Simulation summary

Crystal  Space group  Case  Theory  Remark  Result
wurtzite gallium nitride  -  Si in an interstitial position, [defect] = 1×10²⁰ cm⁻³, q = +2, ignoring scattering from mobile carriers  r2SCAN + T-matrix and Boltzmann transport  this method missed its lab check on dopants that give free carriers; the defect's scattering is probably a little low; its structure depends on the supercell's size  mean phonon-defect scattering rate from the force-constant change alone (1 THz) 0.11 ns⁻¹; mean phonon-defect scattering rate from the force-constant change alone (1.5 THz) 0.66 ns⁻¹; mean phonon-defect scattering rate from the force-constant change alone (2 THz) 2.6 ns⁻¹; mean phonon-defect scattering rate from the force-constant change alone (3 THz) 62 ns⁻¹; mean phonon-defect scattering rate from the force-constant change alone (4 THz) 100 ns⁻¹; mean phonon-defect scattering rate from the force-constant change alone (6 THz) 120 ns⁻¹
aqueous [Ce(C8H4O4)(H2O)8]⁺ ion  -  tricapped trigonal prismatic, doublet, ligand bound by 1 carboxyl O; ligand, in any protonation state: phthalate  ωB97M-V/SMD//B3LYP-D4 with no outer waters  -  intrinsic atomic orbital charge on Ce 1.45 e; intrinsic atomic orbital charge on the phthalate ligand -1.41 e; mean intrinsic atomic orbital charge per water ligand 0.12 e; intrinsic atomic orbital charge on the most positive H 0.427 e; spin population on Ce 1.01
one Sc atom on free-standing monolayer 1H-WS2 with a vacancy of one W and three of its S neighbours (cut from the upper face)  -  -  r2SCAN+rVV10  this method missed its lab check  binding energy (at its deepest site, against the free atom, positive if bound) 6.49 eV; energy relative to the free atom (at the transition state for passing through) -6.14 eV; energy relative to bulk Sc (at its deepest site) -2.29 eV; energy relative to bulk Sc (at the transition state for passing through) -1.95 eV; energy relative to an adatom on the pristine sheet (at its deepest site) -4.62 eV; energy relative to an adatom on the pristine sheet (at the transition state for passing through) -4.28 eV
ferroelectric Pca2_1 HfO2(001) film sandwiched between Mo(110) electrodes under short-circuit conditions  -  8 cation planes thick, bcc Mo strained to fit the film, abrupt single-domain model, polarization counted from cubic fluorite, with 1/2 O added for each outermost cation at its top interface, polarized away from the top interface  r2SCAN+rVV10  not checked against measurements  out-of-plane electric field in the film (negative if it opposes the polarization) 3.6 MV/cm
rutile GeO2  P42/mnm  Pd on Ge's site, charge -1, spin 1/2, about C2h symmetry, nucleus: O with 2 Ge at 1.84 to 1.86 Å and 1 Pd at 1.99 Å, 1.99 Å from the atom with the most spin, mean of 2 alike  DD-PBE0 on HSE06 geometries  -  isotropic ¹⁷O hyperfine coupling a -30.5 MHz; axial ¹⁷O hyperfine coupling b (A∥ = a + 2b) -5.39 MHz; quadrupole coupling eQVzz/h of ¹⁷O 8.80 MHz; net spin on the atom (in its Voronoi cell) 0.028 electrons
a single Mo adatom at an A step (with a square microfacet) of Zr(0001)  -  -  transition-state theory on RPBE with PBEsol's prefactor  the same calculation in r2SCAN+rVV10 missed its lab check on barriers; the slab's magnetism may be an artefact; the prefactor is assumed, and may be tenfold off; only a scale, as the barrier is under 3 kT  rate per path of descending the step by exchange (100 °C) 3e+11 s⁻¹; rate per path of descending the step by exchange (250 °C) 6.3e+11 s⁻¹; rate per path of descending the step by exchange (400 °C) 9.4e+11 s⁻¹
the gas-phase ligand exchange PtH(CH3)(cod) + SiH4 → PtH2(cod) + SiH3CH3  -  cod: 1,5-cyclooctadiene  transition-state theory with Eckart tunneling on PBE0-D3(BJ)//ωB97X-D3(BJ)  not checked against measurements  log10 of the rate constant in cm³ molecule⁻¹ s⁻¹ (100 °C, high-pressure limit) -25.2; log10 of the rate constant in cm³ molecule⁻¹ s⁻¹ (200 °C, high-pressure limit) -22.9; log10 of the rate constant in cm³ molecule⁻¹ s⁻¹ (300 °C, high-pressure limit) -21.4; log10 of the rate constant in cm³ molecule⁻¹ s⁻¹ (400 °C, high-pressure limit) -20.3
bare Al(111)  -  O atom (in C5H7CuO2; bonded to C, and to Al of the surface) of the adsorbed product of the step Cu(acac)2 → Cu(acac)* + acac*, coverage 0.91 per nm²  r2SCAN ΔSCF on r2SCAN+rVV10 geometries  its lab check passed, but had no case like this; the product may have lower forms  core-level O 1s binding energy (from the Fermi level, calibrated to one measured line) 532.03 eV
exit-channel complex of the gas-phase Co(CH2CHCH2)(CO)3 + Al(C2H5)3 → Co(C2H5)(CO)3 + Al(CH2CHCH2)(C2H5)2 ligand exchange  -  multiplicity: singlet  PBE0-D3(BJ)//ωB97X-D3(BJ)  not checked against measurements  enthalpy at 298 K relative to the separated reactants 19.7 kJ/mol
near-interface Ga dangling bond (three N neighbours) with an extra Br, SiO2 on polar-face GaN  -  at a depth of 0.7 Å in GaN, measured from interface 1 between its Ga face (0001) and SiO2  HSE06  one site in one model; a metastable level; a lower structure may be missing; the passivant also bonds to other atoms; a nearby site is lower; a lower state of another sort isn't counted; this method missed its lab check  transition level above valence band of GaN (+2/+1) 0.72 eV
monoclinic HfO2  P21/c  Ba on Hf's site next to S on O's site, charge +2, on the O site with 3 Hf at 2.04 to 2.14 Å, atom: O with 1 S at 1.65 Å, 2 Hf at 2.13 to 2.31 Å and 1 Ba at 2.57 Å, 1.6 Å from the defect  PBEsol ΔSCF on r2SCAN geometries  such values missed their lab check  core-level O 1s binding-energy shift (relative to the same site in the perfect crystal) 2.12 eV; core-level O 1s binding-energy shift (relative to the mean over O's sites in the perfect crystal) 1.88 eV
Si(100)-(2×1), with one H on each dimer atom  -  Mn atom (in C7H9Mn; bonded to 5 C, and to Si of the surface) of the adsorbed product of the step Si-H* + Mn(EtCp)2 → Si-Mn(EtCp)* + EtCpH, coverage 0.85 per nm²  HSE06 ΔSCF on r2SCAN+rVV10 geometries  its lab check passed, but had no case like this; its calibration, in a metal, may not carry over; the product may have lower forms; less sure, as electrons probably drifted into a level that the hole pulls down; about the mean of a spin-split line; less sure for a transition metal in a compound  core-level Mn 2p3/2 binding energy (from the vacuum level of the adsorbate-free surface, calibrated to one measured line) 645.63 eV
monoclinic zirconia  -  Pd substitutional on Zr, N↑ − N↓ equivalent to 1 μB at q = -3 and 0 μB at q = -4  HISS  it has rearranged away from the named sites; a lower electronic state was found; the carrier changes its orbital on the way; one vibration describes it poorly; the host also self-traps holes; such barriers missed their lab check, and real ones can be far lower  Marcus capture barrier (hole capture at charge -4) 1.66 eV
non-crystalline In–Ga–Zn oxide with [In]:[Ga]:[Zn] = 3:2:1  -  In atom (bonded to 6 O at 2.06 to 2.51 Å), non-defective cell, melt-quench realization 6  LAK on r2SCAN geometries  such values missed their lab check, which had only other elements; a learned potential made the glass  quadrupole coupling C_Q of ¹¹⁵In -165 MHz
an extra N atom in amorphous W64B20N16  -  mean over cells  r2SCAN  not checked against measurements; a site's energy may be too low, if the glass itself settled; a most stable site has a host atom moved to another place, and a lower one may have been missed; a cell of the glass isn't fully settled; the settled glass's own saddles weren't calculated, which makes the barrier unsure; exchange with the host's own atoms wasn't searched, and may be easier; a learned potential made the glass  zero-point correction to the activation energy of diffusion -0.02 eV
polar o-phase (Pca21) Hf0.5Zr0.5O2 (111) layer between two grounded Pt (111) contacts  -  6 cation planes thick, ordered alloy, fcc Pt strained to fit the film, abrupt single-domain model, polarization counted from cubic fluorite, with Ta in place of all the outermost cations and 1/2 O added for each outermost cation at its top interface, polarized toward the top interface  RPBE on r2SCAN+rVV10 geometries  not checked against measurements; an electrode reconstructed  out-of-plane electric field in the film (negative if it opposes the polarization) -1.4 MV/cm
Co_2/ZnO(10-10) (wurtzite, bare surface)  -  lowest-energy geometry found, no chemical reaction with the support  r2SCAN+rVV10  this method missed its lab check; rests on an intact structure that is metastable against reacting with the surface; the reference is hcp Co, though this method puts fcc lower  energy per atom relative to the bulk metal 1.99 eV
the reactant complex of the gas-phase protolysis BCl3 + CH3C(O)OH → BCl2OC(CH3)(O) + HCl  -  singlet  PBE0-D3(BJ)//ωB97X-D3(BJ)  not checked against measurements  enthalpy at 298 K relative to the separated reactants -60.1 kJ/mol
bare W(110)  -  C atom (bonded to H and 2 C, and to 3 W of the surface) of intact adsorbed (benzene)(1,3-cyclohexadiene)ruthenium, coverage 0.88 per nm²  r2SCAN ΔSCF on r2SCAN+rVV10 geometries  its lab check passed, but had no case like this; partly dissociated, with a bond stretched by over 18%  core-level C 1s binding energy (from the Fermi level, calibrated to one measured line) 284.75 eV
cassiterite (tin dioxide)  -  defect pair of a F substitutional on O and an Al substitutional on Sn, charge +1, spin 1/2, about Cs symmetry, nucleus: Sn with 6 O at 2.03 to 2.24 Å, 2.24 Å from the atom with the most spin  PBEsol on HSE06 geometries  the isotropic part lacks core polarization  isotropic ¹¹⁹Sn hyperfine coupling a 133 MHz; axial ¹¹⁹Sn hyperfine coupling b (A∥ = a + 2b) 4.09 MHz
amorphous In-Ga-Zn oxide (In:Ga:Zn = 1:4:1)  -  Ga atom (neighbours O at 1.80, 1.86, 1.86 and 1.87 Å; nearest metal Ga at 3.11 Å; 2.56 Å from the defect) at an O vacancy (charge +2; the missing O was bonded to 1 In and 2 Ga; nearest metals Ga at 2.6 Å, In at 2.6 Å, Ga at 2.8 Å, Ga at 3.0 Å and Ga at 3.2 Å)  HSE06 ΔSCF on r2SCAN geometries  not checked against measurements; a learned potential made the glass; without the cell's charged background, about 0.2 eV higher per unit of positive charge  core-level Ga 2p binding-energy shift (relative to its element's mean in the defect-free film) 0.07 eV
Si in bcc Ta at the Σ = 3 symmetric tilt boundary, GB plane (111), rotation axis [1-10]  -  0.76 nm² per solute atom  RPBE  only its sign in r2SCAN was checked against measurements  Rice-Wang change in the work of separation per solute atom (negative if embrittling) (solute at its most stable site on either fracture surface) 0.15 eV
BP (F-43m) with 6.25% of the P atoms replaced by Te (2.7×10²¹ cm⁻³)  -  periodically doped with neutral impurities, r2SCAN cell parameters from before doping, excluding SOC  TASK on r2SCAN geometries  not checked against measurements  Fermi level above the conduction band edge 0.502 eV
fluorine-passivated Ge(100)-2×1 surface with one fluorine atom on each dimer atom  -  etch step (*Ge)2(*GeF)GeF + HF(g) → (*Ge)2GeF2 + *GeHF (HF breaking the Ge-Ge dimer bond), periodic slab with a lateral area of 1.28 nm²  RPBE//r2SCAN+rVV10  r2SCAN+rVV10 missed its lab check on barriers  activation barrier (from the adsorbed state) 1.21 eV
substitutional Zn at a top-layer Al site of the Al-terminated NiAl(100) surface  -  -  r2SCAN+rVV10 on rescaled rev-vdW-DF2 geometries  the same calculation in rev-vdW-DF2 missed its lab check on pure metals; the clean slab may be magnetic  substitution energy (Zn taken from solid Zn, Al returned to solid Al) 0.10 eV
electrode reaction [Cu(C2H4NO2)2(H2O)2] + e⁻ = [Cu(C2H4NO2)2]⁻ + 2 H2O in aqueous solution  -  ligand, in any protonation state: glycinate  PBE0-D3(BJ)/SMD//B3LYP-D4 with 12 explicit outer waters  the method's mean absolute error on like measurements is 0.19 V  standard reduction potential vs SHE -0.24 V
copper (Cu)  Fm-3m, No. 225  ordered alloy with In on 1 of 16 Cu sites, charge-neutral Cu15In supercell (Im-3m) under uniaxial tensile stress along [110]  r2SCAN  -  volume change (at 1% tensile strain) 0.3 %; volume change (at 2.5% tensile strain) 0.6 %; volume change (at 5% tensile strain) 1.1 %; volume change (at 6.2% tensile strain) 1.2 %; volume change (at 7.5% tensile strain) 1.2 %; volume change (at 10% tensile strain) 1.0 %
reaction Cu(CF3C(O)CC(CF3)O)(cod)* → Cu(cod)* + CF3C(O)CC(CF3)O* on Al-terminated θ-CuAl2(001)  -  cod: 1,5-cyclooctadiene  harmonic transition-state theory on RPBE//rev-vdW-DF2  -  log10 of the forward rate constant in s⁻¹ (200 °C) 12.0; log10 of the forward rate constant in s⁻¹ (300 °C) 12.1; log10 of the forward rate constant in s⁻¹ (400 °C) 12.2; log10 of the backward rate constant in s⁻¹ (300 °C, per site at unit coverages) 2.1
NbN  P-6m2  Cl migration by the interstitial mechanism, at rest Cl takes a site of N and pushes that atom out  RPBE on rescaled r2SCAN geometries  not checked against measurements; the small cell strains the interstitial, raising its energy; the small cell strains the saddle, raising its energy; a lower path may have been missed; reaching this path from the most stable site may cost more  migration barrier for diffusion along [001] (without zero-point energy) 3.30 eV; migration barrier for diffusion along [001] (with zero-point energy from r2SCAN) 3.29 eV
MgAl2O4  Fd-3m  spinel structure, in shear on (111) along [1-10], other stresses relaxed  r2SCAN  past the first instability in r2SCAN  strain normal to the plane (at 45.5% shear strain) 2.5 %
amorphous Ga-Zn-O with Ga:Zn = 2:1  -  Ga atom (bonded to 4 O; 3.23 Å from the defect) at an O vacancy holding one H (charge +1; as H on metal; the missing O was bonded to 3 Ga; nearest metals Ga at 1.6 Å, Ga at 2.7 Å, Ga at 3.2 Å, Ga at 3.4 Å and Zn at 3.4 Å)  HSE06 on r2SCAN geometries  such values missed their lab check; a learned potential made the glass  quadrupole coupling C_Q of ⁷¹Ga -32.0 MHz
Bi3SbTe6  R-3m, No. 166  Zn in an interstitial position, ordered alloy  HSE06  a further charge may be stable; a lower state may be missing; this method missed its lab check  highest stable charge 2 e; lowest stable charge 0.00 e